DFT results

With r2SCAN ΔSCF on HSE06 geometries, we obtain for an Al atom (bonded to 5 O at 1.79 to 1.97 Å; 1.4 Å into the amorphous Al2O3 from the interface) in a stack of Al2O3-covered, gallium-terminated GaSb(001) (remark: atoms' shifts narrowly missed their lab check; one small model of the interface; the frozen core made Al's shifts 12% off in test molecules) an Al 2p core-electron binding energy shift (ΔCEBE), with the a-Al2O3 interior average set to zero of -0.18 eV.
With optB88-vdW//rev-vdW-DF2, we obtain for the reaction of adsorbed H2 with adsorbed Cl to form adsorbed HCl and adsorbed H on rhodium (111) (remark: not checked against measurements) a ΔE_rxn (species adsorbed separately) of 0.90 eV.
Calculations on Os on a lattice site in diamond-cubic germanium (net spin 0 μB at charge 0 and 1 μB at charge -1) with HISS (remark: such values missed their lab check) yield an E_abs for electron photoemission to the conduction band from q = -1 (vertical) of 0.27 eV, a vertical luminescence energy for valence-band hole capture, initial defect charge -1 of 0.79 eV and an E_opt (vertical), hole photoionization to the valence band from charge 0 of 1.04 eV.
Calculations on F on a lattice site in carbon (C) (Fd-3m, no. 227) (net spin 0 μB at charge +1 and 1 μB at charge 0) with DD-r2SCAN yield a total mass-weighted distortion ΔQ (+1/0) of 0.84 amu^½ Å and a maximum atomic displacement between charge states +1 and 0 of 0.17 Å.
With r2SCAN+rVV10 on rescaled rev-vdW-DF2 geometries, we obtain for C substituting for one Si atom at a depth of 6.1 Å in Si-terminated CoSi2(111) (remark: the same calculation in rev-vdW-DF2 missed its lab check on pure metals; the thin clean slab is slightly more stable with its upper planes slid; a whole plane shifted sideways, so it may depend on the slab's size) a formation energy of substitutional C at the Si site with respect to CH4(g) − 2 H2(g) and Si(s) of 4.51 eV.
Calculations on the reaction Ru(dmbd)(CO)3 → Ru(dmbd)(CO)2* + CO (Ru(dmbd)(CO)3 = tricarbonyl(2,3-dimethylbutadiene)ruthenium) at a full inhibitor layer of acetic acid (bound by AcOH + OH* → C2H3O2* + H2O; 0.7 per nm²) on amorphous SiO2 with a methylated surface, used as a model of SiOCH, having 2.8 Si-CH3 and 1.4 OH per square nanometer (1.45 nm² cell) with r2SCAN+rVV10 (remark: not checked against measurements; an unconfirmed saddle; one patch of a glass that a learned potential made; the slab may have a lower form) yield a TS energy relative to separated reactants of 1.05 eV, an activation barrier from the adsorbed state of 1.65 eV and a shift of the transition-state energy by the inhibitor, inhibited less uninhibited surface, each at its best site of 0.12 eV.
With RPBE on rescaled rev-vdW-DF2 geometries, we obtain for near-surface outward diffusion of atomic N in the Si-terminated IrSi(011) slab (axes b < a < c, 1.3 N atoms/nm², from its most stable site 2.15 to 4.3 Å deep to that up to 2.15 Å deep) (remark: not checked against measurements; a whole plane shifted sideways, so it may depend on the slab's size) an energy barrier for the entire pathway, neglecting zero-point vibrational energy of 1.27 eV.
Calculations on the tellurium–bismuth neutral-atom pair in isolation (lowest electronic state found, classical scattering by the repulsive part of the potential, by centre-of-mass energy) with scalar-relativistic r2SCAN (remark: not checked against measurements) yield a σm at 100 eV of 6.25 Å², a σm at 300 eV of 4.08 Å², a σm at 1000 eV of 2.38 Å² and a σm at 3000 eV of 1.32 Å².
With rev-vdW-DF2//r2SCAN+rVV10, we obtain for 2,2,6,6-tetramethyl-3,5-heptanedione (enol) adsorbed on bare Cu2O(111) (coverage 0.81 per nm², reacted: split into C11H19O2 (on Cu) and H (on O), 1 O-H bond opened) (remark: other products may be lower) a reaction energy for chemisorption from the gas, with reaction at the surface (negative = exothermic) of -1.38 eV.
Calculations on an N atom (in C6H18HfN3; bonded to 2 C and Hf; accepting an H bond from O; one of 3 alike) of the adsorbed product of the step O-H* + Hf(NMe2)4 → O-Hf(NMe2)3* + HNMe2 on hydroxylated hexagonal La2O3(0001), with 10.0 OH per nm² (coverage 0.83 per nm²) with r2SCAN on r2SCAN+rVV10 geometries (remark: one of several forms of this termination; the surface is metastable, as it has a lower form; the product may have lower forms) yield a net Bader charge of the nitrogen atom in the ground state of -1.30 e and a max–min spread in initial-state N 1s chemical shifts among like atoms of 0.28 eV.
Calculations on wz-GaN:Ca,Hf with 12.5% Ca and 12.5% Hf as percentages of all cation sites (stress-free, one quasi-random Ga36Ca6Hf6N48 cell, uniform polarization reversal through the layered hexagonal structure) with DFT-r2SCAN (remark: the same calculation in r2SCAN+rVV10 missed its lab check; real films switch at far lower fields) yield a forward intrinsic coercive field (maximum-slope estimate from the switching path) of 25.2 MV/cm and an intrinsic coercive field for backward switching, from the steepest slope of the energy path of 25.3 MV/cm.
Calculations on an O atom (bonded to 2 In and 1 Ga at 1.80 to 2.09 Å) in amorphous In-Ga oxide (In:Ga = 1:2) (defect-free, quenched sample 2) with LAK on r2SCAN geometries (remark: such values missed their lab check; a learned potential made the glass; the sign means little, as η is near 1) yield a NQCC C_Q for ¹⁷O of -4.24 MHz.
With HSE06 (relaxed in HSE06), we obtain for interstitial oxygen in amorphous indium gallium zinc oxide (In:Ga:Zn = 1:3:6) (at a site where it rests at charge 0 as a peroxide ion, with O bonded to Ga at 1.92 Å, Zn at 2.23 Å, and O bonded to Ga at 1.92 Å, Ga at 1.94 Å, Fermi level at the conduction band minimum, against ½O2) (remark: a learned potential made the glass; not checked against measurements, and a related check on crystals missed; one site in one model; a lower form of another sort isn't counted) a defect formation energy, q = -1 of 0.41 eV.
Calculations on SiClCH3(ads) → CH3(ads) + SiCl(ads) on TaSi2(10-12) with Si termination with harmonic transition-state theory on optB88-vdW//rev-vdW-DF2 (remark: the same calculation in rev-vdW-DF2 missed its lab check on barriers; a lower path, on which other bonds change too, may exist) yield a log10 of the forward rate constant in s⁻¹ at 200 °C of -1.1, a log10 of the forward rate constant in s⁻¹ at 300 °C of 1.4, a log10 of the forward rate constant in s⁻¹ at 400 °C of 3.1 and a common logarithm of the rate constant of the back reaction in s⁻¹ per site, at 300 °C and unit coverages of 0.0.
Calculations on the reaction Ru(dmpd)2 → C14H21Ru* + H* (by C-H scission; Ru(dmpd)2 = bis(2,4-dimethylpentadienyl)ruthenium) on bare Ru(0001) (1.01 nm² cell) with r2SCAN+rVV10 (remark: not checked against measurements) yield an adsorbed-product state energy with respect to the isolated reactants (with annealing of the surface) of -4.45 eV.
Calculations on AlEt3 adsorbed on fluorinated monoclinic HfO2(001), with 7.6 bridging F per nm² (coverage 0.95 per nm², intact) with rev-vdW-DF2//r2SCAN+rVV10 (remark: not checked against measurements; one of several forms of this termination; counts from the monomer, though the vapour can be largely dimers; the surface is metastable, as it has a lower form) yield an adsorption energy (negative if bound) of -1.65 eV.
With PW6B95-D3(BJ)//ωB97X-D3(BJ), we obtain for the exchange reaction GaF3(g) + Zn(C2H5)2(g) → Ga(C2H5)F2(g) + Zn(C2H5)F(g) (remark: not checked against measurements) a 298 K reaction enthalpy of -62.4 kJ/mol.
With r2SCAN ΔSCF on r2SCAN+rVV10 geometries, we obtain for amorphous Si3N4 with NH2 and NH surface densities of 4.3 and 4.3 nm⁻², respectively (remark: its lab check passed, but had no case like this; one small patch, and a learned potential made the glass; the surface is metastable, as it has a lower form) a Si 2p3/2 binding energy (interior line, about 5 Å deep, referenced to the vacuum level, calibrated to one measured line) of 105.23 eV and a N 1s binding energy (interior line, about 5 Å deep, referenced to the vacuum level, calibrated to one measured line) of 401.02 eV.
With r2SCAN+rVV10, we obtain for Ta adatom on freestanding 1T-PtSe2 (monolayer) with an isolated Pt vacancy (where it lands from below) (remark: this method missed its lab check; the atom pulls one of the sheet's from its place) an out-of-plane position relative to the sheet center plane of 0.09 Å.
Calculations on the reaction [C6H6N]* + MoO2Cl2 → Cl* + [C6H6N]MoO2Cl at a full inhibitor layer of aniline (bound by aniline + OH* → C6H6N* + H2O; 4.3 per nm²), less one molecule per cell, on amorphous InGaZnO4 with 6.9 OH/nm² (1.16 nm² cell) with rev-vdW-DF2//r2SCAN+rVV10 (remark: not checked against measurements; in the adsorbed product the ligand only bridges to the surface; one patch of a glass that a learned potential made; the slab has a lower form) yield an adsorbed-product state energy with respect to the isolated reactants of -0.22 eV.
With B3LYP-D4/C-PCM, we obtain for the first intermediate in the aqueous cleavage of the Ge-Si bond of Ge(SiH3)(OH)2-SiH3 (a cluster model of SiGe) by F⁻ (2 further explicit waters, etchant at 1 mol/L, associative path; at this point: adduct) a r(Ge–Si_leaving) of 2.390 Å, a germanium–fluorine distance in the new bond of 2.277 Å and an angle of the new bond relative to the bond to the leaving group of 80 °.
Calculations on the etch step (*Si)Si(OH)3 + HF(g) → *SiH + SiF(OH)3(g) (HF breaking the last Si-Si back bond; once the site has reacted with 2 H2O) on (2×1) Si(100) with H on every dimer atom, one each (1.18 nm² cell) with HSE06-D3(BJ)//r2SCAN+rVV10 (remark: not checked against measurements) yield a binding energy of the reactant on the surface before reaction (negative if bound) of -0.44 eV, an energy of the separated products relative to the separated reactants of -1.30 eV, a reaction energy with products still adsorbed, relative to the separated reactants of -1.77 eV and a desorption energy of the gaseous reaction product of 0.47 eV.
With LAK, we obtain for Y5Al3C4 (P4/mbm, no. 127) (r2SCAN structure) a vF (Fermi-surface average) of 3.43 ×10⁵ m/s.
Calculations on zinc-blende Al0.67Sc0.33N co-doped with 4.17% Mg on the cation sublattice and 4.17% O on the anion sublattice (stress-free, one quasi-random Al30Sc16Mg2N46O2 cell) with DFT-r2SCAN (remark: not checked against measurements) yield an a-axis lattice constant of 4.547 Å.
With rev-vdW-DF2, we obtain for an ordered monolayer of the phosphonic acid C12H27O3P (R-PO(OH)2 → RPO3H* + ½ H2, R = dodecyl) on bare Co(0001) surface (3.81 molecules per nm², 1 per cell) (remark: not checked against measurements; uncertain by about 0.2 μB) a coating-induced spin moment change of the ferromagnetic slab of 0.1 μB per molecule.
Calculations on CCHC adsorbed on the Ir (111) facet with rev-vdW-DF2 (remark: this method missed its lab check) yield a formation energy referenced to gas-phase CH4 and H2 of 3.79 eV.
With rev-vdW-DF2, we obtain for the reaction AlH2(MeCp)* → AlH2* + (MeCp)* on Al/Sc-terminated Al3Sc(111) (remark: this method puts whole depositions too far uphill) a ΔE_rxn (species adsorbed separately) of -0.92 eV.
Calculations on one Zr atom on a free-standing graphene membrane from which one C atom has been removed (where it lands, in a periodic sheet of 71 atoms) with r2SCAN+rVV10 yield a WF, atom side of 3.33 eV.
With B3LYP-D4/C-PCM, we obtain for the aqueous cleavage of the Si-O bond of Si(OH)2-O in the ring Si(OH)2O(SiH2O) (a cluster model of strained SiO2) by water (3 further explicit waters, in pure water, associative path) (remark: this method missed its lab check) a Gibbs free energy increase at 25 °C between the two points that define the ωB97M-V barrier of 16.9 kJ/mol.
With HSE06 on r2SCAN geometries, we obtain for a Zn atom (bonded to 4 O; 3.57 Å from the defect) at interstitial H (charge -1; as H on metal; nearest metals Zn at 1.6 Å, Zn at 1.7 Å, Zn at 2.9 Å, Ga at 3.0 Å and Zn at 3.2 Å) in a-GaZnO (Ga:Zn = 1:2) (remark: such values missed their lab check; a learned potential made the glass; usually not the lowest form at this charge) a C_Q (e²qQ/h) of ⁶⁷Zn of 27.7 MHz.
Calculations on gaseous Ge(O)H2 (name: dihydridooxogermanium) with B2GP-PLYP-D3(BJ)//ωB97X-D3(BJ) (remark: not checked against measurements) yield a vertical first electron affinity of 0.39 eV, an adiabatic electron affinity (AEA) of 0.98 eV and a vertical detachment energy (VDE) of the anion of 1.77 eV.
Calculations on monolayer NbOCl2 (NbOI2 type) (at +4% biaxial strain, relaxed from a polar start) with DFT (LDA) (remark: not checked against measurements) yield a calculated band gap of 0.89 eV.